Computed values

| Crystal | Symmetry | Method | Mean distance from the Co site to its 4 nearest neighbours [Å] |
|---|---|---|---|
| TaNb3Co2Si4 | Cm | r²SCAN | 2.228 |
| Ca2Co3PdGe2P2 | C2 | r²SCAN | 2.297 |